Computed values

[r²SCAN+rVV10] a 3-layer stack of BN in Ab Ca Ab stacking, sites lettered from the bottom, anions in capitals, in an applied vertical field D/ε0, positive upward, atoms held fixed, steps are vacuum above minus below, without the applied field's own drop (remark: not checked against measurements): electrostatic potential difference at -2 V/nm (above minus below, excluding the applied field's own drop) = -1235.0 mV, electrostatic potential difference at -1 V/nm (above minus below, excluding the applied field's own drop) = -617.5 mV, electrostatic potential difference at -0.4 V/nm (above minus below, excluding the applied field's own drop) = -247.0 mV, electrostatic potential difference at 0 V/nm (above minus below, excluding the applied field's own drop) = 0.0 mV, electrostatic potential difference at 0.4 V/nm (above minus below, excluding the applied field's own drop) = 247.1 mV, electrostatic potential difference at 1 V/nm (above minus below, excluding the applied field's own drop) = 617.5 mV
[PBEsol (partly with r²SCAN force constants) + T-matrix and Boltzmann transport] diamond cubic Si (space group Fd-3m), interstitial F, charge -1, no free-carrier scattering (remark: the same calculation in r2SCAN missed its lab check on dopants that give free carriers): defect concentration n_d that lowers κ_L by 10% at 300 K = 1.3e+19 cm⁻³, defect concentration n_d that lowers κ_L by 50% at 300 K = 3.5e+20 cm⁻³
[harmonic transition-state theory on optB88-vdW//rev-vdW-DF2] carbon-depositing step CH₂C* → CH₂* + C* on mixed cobalt/silicon-terminated CoSi(100) (remark: the same calculation in rev-vdW-DF2 missed its lab check on barriers; the surface itself rearranges): 300 °C reverse rate constant per site at unit coverages, log10(k/s⁻¹) = 4.6
[PBEsol (partly with r²SCAN force constants) + T-matrix] wurtzite AlN (space group P63mc), Zn on Al's site, charge -1 (remark: not checked against measurements; the defect's scattering is probably a little low; a weak resonance can come from the cell's size): frequency of resonant phonon scattering = 4.6 THz
[harmonic transition-state theory on optB88-vdW//rev-vdW-DF2] reaction Ni(tmeda)(CH3)Cl* → Ni(tmeda)Cl* + CH3* on Al/Ni-terminated NiAl(110), tmeda: tetramethylethylenediamine (remark: the same calculation in rev-vdW-DF2 missed its lab check on barriers; a bond is so stretched that an adsorbate may be little more than its pieces; the saddle has no imaginary mode on a rigid slab): log10 of the forward rate coefficient in s⁻¹ at 200 °C = 11.8, log10 of the forward rate coefficient in s⁻¹ at 300 °C = 12.0, log10 of the forward rate coefficient in s⁻¹ at 400 °C = 12.2
[vdW-DF2] TiF4 adsorbed on Ir(111), with a quarter layer of O in fcc hollows (2×2), coverage 0.98 per nm², intact (remark: partly dissociated, with a bond stretched by over 18%; a bond of the surface opens): min. d(Ti–O), adsorbate Ti to surface O = 1.79 angstrom
[DFT (PBEsol)] wurtzite-type AlN with yttrium substituted on 4.17% of the cation sites, cell and ions relaxed to zero stress, one Al₄₆Y₂N₄₈ SQS cell, single ferroelectric domain (remark: not checked against measurements): C11 = 354 GPa, C12 = 135 GPa, C13 = 112 GPa, C33 = 326 GPa, C44 = 104 GPa
[rev-vdW-DF2] surface-bound P(CH₃)₃ on the (111) facet of copper, 0.9 nm² of surface per periodic cell: Φ(θ = 1.1 nm⁻²) = 3.71 eV, average net Bader charge on each adsorbate at 1.1 nm^-2 = 0.21 e, Φ(θ = 2.2 nm⁻²) = 3.01 eV, average net Bader charge on each adsorbate at 2.2 nm^-2 = 0.14 e, Φ(θ = 3.3 nm⁻²) = 2.57 eV, average net Bader charge on each adsorbate at 3.3 nm^-2 = 0.09 e
[rev-vdW-DF2] interstitial sulfur just below the molybdenum (110) surface, S coverage of 1.8 atoms/nm², most favorable site 2.15 to 4.3 Å beneath the surface (remark: metastable, as a structure with a displaced host atom lies over 1 eV lower): height of S relative to the top atomic plane of the clean surface = -4.21 angstrom, S–Mo NN distance = 2.13 angstrom, net charge on sulfur (Bader partitioning) = -1.07 e
[r²SCAN+rVV10//rev-vdW-DF2] surface reaction CH₃NHCH_ads → CH₃NHC_ads + H_ads on single-crystal Ru(0001) (remark: not checked against measurements): energy of reaction with all species adsorbed separately = -0.75 eV
[r2SCAN meta-GGA] LiF (space group #225), brittle cleavage parallel to the (100) crystallographic plane, cleavage across an interplanar gap of 1.99 Å, exposing Li and F atoms on each side (remark: not checked against measurements): work of cleavage into two relaxed (1×1) surfaces = 0.878 J/m2, ideal work of separation W_sep to create two unrelaxed surfaces = 0.916 J/m2, maximum traction under rigid separation = 8.91 GPa, opening δ at σ_max = 0.3 angstrom, unrelaxed cleavage energy per broken bond = 0.23 eV
[r2SCAN meta-GGA] carbon atom occupying an interstitial hole at the (110) twin grain boundary in MnP-type NiSi, energetically preferred interstitial position, 0.68 nm² of boundary area per solute atom (remark: not checked against measurements): ΔE_seg (bulk interstitial reference in NiSi, negative = segregation favored) = -0.75 eV
[transition-state theory on HSE06-D3(BJ)//r²SCAN+rVV10] amorphous Si₃N₄ with 4.3×10¹⁴ cm⁻² NH₂ and 4.3×10¹⁴ cm⁻² NH, reaction N-H* + Ru(EtCp)(dmpd) → N-Ru(EtCp)* + Hdmpd (Ru(EtCp)(dmpd) = (2,4-dimethylpentadienyl)(ethylcyclopentadienyl)ruthenium) at a full inhibitor layer of butanal (bound by butanal → C4H8O*; 0.9 per nm²), 1.16 nm² slab cell, gas phase at 10 Pa (remark: not checked against measurements; crowded by its periodic images; from a constrained structure, not a true saddle; its edge-sharing tetrahedra may be unusually reactive; one patch of a glass that a learned potential made; the slab has a lower form; with estimated vibrations): Arrhenius activation energy referenced to the adsorbed state at 250 °C = 1.73 eV, log10(k/s⁻¹) from the adsorbed state at 250 °C = -2.4
[r²SCAN on HSE06 geometries] monoclinic HfO₂ (space group #14), C_O center, charge +1, spin 1/2, on the O site with 3 Hf at a mean 2.08 Å, about C1 symmetry, nucleus: Hf with 7 O at 2.04 to 2.24 Å, 3.14 Å from the atom with the most spin (remark: the isotropic part lacks core polarization): A_iso(¹⁷⁷Hf) = 26.4 MHz, axial part (A∥ − A_iso)/2 of the ¹⁷⁷Hf hyperfine tensor = 1.64 MHz
[r2SCAN meta-GGA] wurtzite AlN with Zr on 12.5% of the cation sites and compensating vacancies on 4.17% of the cation sites, stress-free, one quasi-random Al40Zr6N48 cell (remark: the same calculation in r2SCAN+rVV10 missed its lab check): thickness coupling coefficient kt² = 13.8 %
[CCSD(T)//ωB97X-D3(BJ)] gas-phase dissociation SiH2(nPr) → SiH2 + nPr (remark: not checked against measurements): bond dissociation energy (BDE) at 0 K = 2.60 eV
[LAK on r²SCAN geometries] amorphous InGaZnO4 of low density (4.75 g/cm³), O atom (bonded to 1 In and 2 Ga at 1.83 to 2.04 Å), defect-free, quenched sample 6 (remark: such values missed their lab check; a learned potential made the glass): ¹⁷O QCC (C_Q) = 5.15 MHz
[PBE0-D3(BJ)] gas-phase reaction WBr4 + NH3 → WBr3(NH2) + HBr (remark: not checked against measurements; the barrier from the reactants' complex may be much higher): H_TS − ΣH(separated reactants) at 298 K, one step = 51.5 kJ/mol, S(TS) − ΣS(separated reactants) at 298 K and 1 bar, one step = -133 J/(mol K)
[PBE0-D3(BJ)//ωB97X-D3(BJ)] gaseous InMe(NEt2), name: (diethylamido)(methyl)indium (remark: not checked against measurements): vertical ionization energy = 6.99 eV, adiabatic ionisation potential (AIP) = 5.66 eV, EA (vertical) = 1.00 eV, EA_ad = 1.52 eV, anion vertical detachment energy = 1.79 eV
[ωB97X-D3(BJ)] the gas-phase reaction Si(CH3)3(NHSi(CH3)3) + SiF(OSiH3)3 → SiF(CH3)3 + Si(CH3)3(NHSi(OSiH3)3), second reactant: a molecular model of a fluoride; surface modeled: silica: interatomic distance R(Si-F) of the newly created bond in the first product = 1.62 angstrom, Mayer bond order (MBO) of the newly formed Si–F bond in the first product = 1.07, partial atomic charge (Hirshfeld) on Si in product 1 = 0.45 e, length of the newly formed Si–N bond in the second product = 1.69 angstrom, Mayer's bond order for the new silicon-nitrogen bond in the second-listed product = 1.25, Hirshfeld (stockholder) charge on the reaction-centre Si of the second product = 0.58 e
[r²SCAN+rVV10 + SOC] free-standing 2H-WSe₂ monolayer with Ni at the W site (remark: such values missed their lab check): (−2/−1) level relative to the valence band maximum = 1.74 eV, (−2/−1) level's depth below the conduction band minimum = -0.33 eV, CTL (-1/-2) w.r.t. vacuum = -3.35 eV
[scalar-relativistic r²SCAN] pair of neutral P and Zn atoms in vacuum, lowest potential curve found, separated-atom asymptote set to zero (remark: not checked against measurements): interaction energy at a separation of 0.5 Å = 876.0 eV, interaction energy at a separation of 0.6 Å = 504.1 eV, interaction energy at a separation of 0.7 Å = 283.4 eV, interaction energy at a separation of 0.8 Å = 163.6 eV, interaction energy at a separation of 0.9 Å = 99.14 eV, interaction energy at a separation of 1 Å = 62.86 eV
[ωB97M-V//ωB97X-D3(BJ)] gas-phase dissociation IrCp(C2Me2)(CO)⁺ → IrCp(CO) + MeC≡CMe⁺, C2Me2: 2-butyne (remark: not checked against measurements; a ground state's spin is unsure): ΔE of dissociation at 0 K = 4.91 eV
[ωB97X-D3(BJ)] gas-phase reaction Al(CH3CH(CH3)O)(CH3)2 + cyclo[NHSiH2NHSiH2] → Al(NHSiH2NHSiH2CH3)(CH3CH(CH3)O)(CH3), second reactant: a molecular model of a silazane ring of two Si; surface modeled: silicon nitride (remark: the new group bends back onto the metal, which a surface may not allow): charge on the aluminum centre in the product by Hirshfeld partitioning = 0.50 e, Hirshfeld (stockholder) charge on the silicon atom at the site of reaction in the product = 0.40 e
[rev-vdW-DF2//r²SCAN+rVV10] bare tungsten(110), reaction HfCp(OMe)3 → C8H13HfO3* + H* (by C-H scission; HfCp(OMe)3 = (cyclopentadienyl)trimethoxohafnium) at a full inhibitor layer of acetic acid (bound by AcOH → C2H3O2* + ½ H2; 7.4 per nm²), less one molecule per cell,, cell footprint 1.48 nm² (remark: not checked against measurements; other bonds change too): ΔE_rxn (separated reactants → adsorbed products) = -0.18 eV
[transition-state theory on r²SCAN+rVV10] clean TiN(100), HfCl4 adsorbed on a full inhibitor layer of butanethiol (bound by BuSH → C4H9S* + ½ H2; 5.6 per nm²), less one molecule per cell,, 1.78 nm² slab cell, gas phase at 10 Pa (remark: not checked against measurements; the reference layer relaxed to a lower form; with estimated vibrations): log10 of the equilibrium fractional coverage by the intact molecule at 250 °C, ignoring reactions = -10.2
[r2SCAN meta-GGA] SnTa₃S₆ (space group #193), structure optimized with r2SCAN: mean Fermi velocity v_F = 4.30 ×10⁵ m/s
[r2SCAN meta-GGA] α-quartz GeO₂ (space group #152), Va_Ge–F_O complex, minimum-energy configuration at every charge state (remark: not checked against measurements): relaxation volume ΔV_rel of the 0 charge state = -13.0 Å^3
[LC-ωPBE-D3(BJ)/SMD//B3LYP-D4 with no outer waters and a literature proton hydration energy] aqueous half-reaction [Co(C3H4N2)(H2O)5]³⁺ + e⁻ ⇌ [Co(C3H4N2)(H2O)5]²⁺, ligand, in any protonation state: imidazole (remark: the same calculation in ωB97M-V/SMD missed its lab check; the method's mean absolute error on like measurements is 0.44 V; a ligand is largely a radical, so the oxidation state is only formal; a species may have a lower form): standard half-cell reduction potential versus SHE = 2.18 V
[RPBE ΔSCF on r²SCAN+rVV10 geometries] bare Rh(111), surface Rh atom (bonded to 9 Rh, and to Hf of the adsorbate; level with the adsorbate-free surface's top heavy atom) beside the adsorbed product of the step HfCl4 → HfCl3* + Cl*, coverage 1.01 per nm² (remark: its lab check passed, but had no case like this; the product may have lower forms): E_B(Rh 3d5/2) (E_F = 0, calibrated to one experimental line) = 307.04 eV, Rh 3d5/2 chemical shift referenced to the substrate's own Rh 3d5/2 line = -0.18 eV
[scalar-relativistic r²SCAN] pair of neutral Ne and P atoms in vacuum, lowest-energy state found, ratio of the interatomic potential to the unscreened nuclear repulsion (remark: not checked against measurements): Coulomb screening factor for atoms 1.4 Å apart = 0.00441, Coulomb screening factor for atoms 1.5 Å apart = 0.00356, Coulomb screening factor for atoms 1.6 Å apart = 0.00300, Coulomb screening factor for atoms 1.8 Å apart = 0.00233, Coulomb screening factor for atoms 2 Å apart = 0.00143, Coulomb screening factor for atoms 2.2 Å apart = 0.000840
[r²SCAN ΔSCF on r²SCAN+rVV10 geometries] uncovered (111) face of CoSi₂ with a terminal silicon–cobalt–silicon trilayer, C atom (bonded to 2 H and 2 C) of intact adsorbed EtCOOH, adsorbate coverage of 0.91 per nm² (remark: not checked against measurements; at best metastable, as a reacted form is lower; the hole is probably overscreened in this small cell; a charge-transfer final state, so the main line may lie higher): core-level C 1s binding-energy shift (relative to C bonded to 2 H and 2 C in gaseous EtCOOH, after adding the adsorbate-free surface's work function) = -0.01 eV, final-state (screening) part of the C 1s shift (relative to C bonded to 2 H and 2 C in gaseous EtCOOH, after adding the adsorbate-free surface's work function) = -1.78 eV